Q: What does DFT (PBEsol) give for the (110) surface of Ti2Zr3Mg (P4/mmm) (film thickness 8.5 Å)?
A: The surface energy is 1.63 J/m2.